Calculated properties

crystal & space group & theory & theoretical E$_{gap}$ [eV] \\
\hline
monoclinic RuSbS & P2$_{1}$/c & DD-RSH-CAM with spin-orbit coupling & 1.28 \\